Calculated properties

Task: estimate the GGA-PBEsol result for AlGa3O6 (R3) (+1% biaxial strain in the (0001) plane).
Answer: hole mass (harmonic mean over directions) 1.534 m_e, energy relative to the unstrained cell 2.609 meV/atom and mean in-plane stress, positive in tension 4.714 GPa

Task: estimate the r2SCAN+D3(BJ) result for selenium (C222_1) (uniaxially strained by -1% along [010]) (remark: doubtful: it relaxed to a cell whose proportions differ from the given one's by over 8%).
Answer: hole mass (harmonic mean over directions) 1.140 m_e, energy relative to the unstrained cell 0.155 meV/atom and uniaxial stress, positive in tension -0.066 GPa
As measured, unstrained Se (trigonal, P3121) has a hole mass of 1.4 m_e (density-of-states).

Q: What does vdW-DF3-opt2 give for CaBiAsO6 (P312)?
A: The hole mass (harmonic mean over directions) is 3.921 m_e.

Task: estimate the rVV10 result for C6Al2Cl10N2S4 (P-1) (uniaxially strained by +2% along [001]) (remark: doubtful).
Answer: hole mass (harmonic mean over directions) 3.223 m_e

Task: estimate the DFT-LDA result for Li2Tl2SiS6 (Cc).
Answer: hole mass (harmonic mean over directions) 1.049 m_e

Q: What does rSCAN give for PdPtSe2O6 (P-1) (under uniaxial strain of -3% in the [001] direction, other dimensions fixed)?
A: The hole mass (harmonic mean over directions) is 1.996 m_e.

Task: estimate the GGA-PBEsol result for MgNa2SnS4 (I-4).
Answer: hole mass (harmonic mean over directions) 0.722 m_e, shear modulus (Hill average) 7.55 GPa, Young's modulus (Hill average) 20.59 GPa, elastic constant C11 61.53 GPa and elastic constant C12 25.45 GPa

Q: What does GGA-PBEsol give for ZrSnSi2O8 (I-4) (remark: doubtful)?
A: The hole mass (harmonic mean over directions) is 1.524 m_e.

Q: What does r²SCAN give for MgIn2GeN4 (I-42m)?
A: The hole mass (harmonic mean over directions) is 0.338 m_e, the shear modulus (Hill average) is 69.93 GPa, the Young's modulus (Hill average) is 181.4 GPa, the elastic constant C11 is 210.9 GPa and the elastic constant C12 is 113.8 GPa.

Q: What does r²SCAN give for LaPtSbO6 (P-31m)?
A: The hole mass (harmonic mean over directions) is 2.525 m_e and the energy relative to the P312 order is 52.27 meV/atom.

Q: What does r²SCAN give for AgCuAl2S4 (I-42m) (biaxially strained by +1.5% in the (001) plane, cell otherwise fixed)?
A: The hole mass (harmonic mean over directions) is 0.724 m_e, the energy relative to the unstrained cell is 4.592 meV/atom and the mean in-plane stress, positive in tension is 2.530 GPa.

Task: estimate the r²SCAN result for Cd2Zn3STe4 (R3m).
Answer: hole mass (harmonic mean over directions) 0.250 m_e

Task: estimate the GGA-PBEsol result for K2CdSiTe4 (I-42m) (remark: doubtful).
Answer: hole mass (harmonic mean over directions) 0.649 m_e

Q: What does r2SCAN+D4 give for CsCaP (P4/nmm)?
A: The hole mass (harmonic mean over directions) is 1.226 m_e.

Q: What does SCAN+rVV10 give for InGa4PSb4 (I-4) (remark: doubtful: the gap is so narrow that the bands may be inverted)?
A: The hole mass (harmonic mean over directions) is 0.045 m_e.

Task: estimate the HSE result for Ba2Sr2SiGe (P-4m2) (remark: doubtful).
Answer: hole mass (harmonic mean over directions) 0.617 m_e

Task: estimate the r2SCAN-L result for NaLaIn2I6 (R3) (uniaxially strained by -4.5% along [0001]).
Answer: hole mass (harmonic mean over directions) 1.725 m_e

Task: estimate the GGA-PBEsol result for YScCu2O4 (P-3m1) (remark: doubtful).
Answer: hole mass (harmonic mean over directions) 6.902 m_e

Task: estimate the GGA-PBEsol result for Sr2Se3 (P-1) (remark: doubtful).
Answer: hole mass (harmonic mean over directions) 0.927 m_e

Q: What does PBEsol+D3 give for MgCd5S6 (C222)?
A: The hole mass (harmonic mean over directions) is 0.350 m_e.

Q: What does DFT-LDA give for Li2Ba2SbBi (P-6m2) ([0001], [11-20] shear strain component = +4.5%)?
A: The hole mass (harmonic mean over directions) is 0.171 m_e.

Task: estimate the LAK result for TiSn3S7Se (R3m) (+2% uniaxial strain along [0001]) (remark: doubtful: the k-points may have missed a band edge, or a crossing of bands).
Answer: hole mass (harmonic mean over directions) 1.594 m_e

Q: What does rSCAN give for HgB2GeO6 (R-3) (under biaxial strain of -2.25% in the (11-20) plane)?
A: The hole mass (harmonic mean over directions) is 1.737 m_e.

Q: What does DFT-LDA give for HfS3 (P21/m)?
A: The hole mass (harmonic mean over directions) is 0.652 m_e.

Q: What does TASK give for SnZnSSe (P3m1) (under biaxial strain of +2% in the (0001) plane)?
A: The hole mass (harmonic mean over directions) is 0.511 m_e.

Q: What does GGA-PBEsol give for CdPb2ZnO4 (Imm2) (7.5 GPa)?
A: The hole mass (harmonic mean over directions) is 0.478 m_e.

Q: What does r²SCAN give for Pb4SSeTe2 (Fmmm)?
A: The hole mass (harmonic mean over directions) is 0.121 m_e and the energy relative to the Pmmm order is -32.51 meV/atom.

Q: What does DFT-LDA give for lithium thioantimonite (R-3) (under biaxial strain of +1% in the (0001) plane)?
A: The hole mass (harmonic mean over directions) is 0.914 m_e.

Task: estimate the rev-vdW-DF2 result for SnSi3O6 (R-3).
Answer: hole mass (harmonic mean over directions) 0.509 m_e and energy relative to the R3 order with 46% unlike pairs 20.76 meV/atom

Task: estimate the DFT-LDA result for C2H6N10O2 (P-1) (4.5 GPa).
Answer: hole mass (harmonic mean over directions) 2.602 m_e

Task: estimate the r2SCAN+D3(BJ) result for CdBi2S4 (R-3m) (uniaxially strained by -1.5% along [1-100]).
Answer: hole mass (harmonic mean over directions) 1.441 m_e, energy relative to the unstrained cell 1.374 meV/atom and uniaxial stress, positive in tension -1.185 GPa

Task: estimate the rev-vdW-DF2 result for SbAs5S3Se6 (Cm) (under uniaxial strain of +3% in the [100] direction, other dimensions fixed) (remark: doubtful: the gap is so narrow that the bands may be inverted).
Answer: hole mass (harmonic mean over directions) 0.267 m_e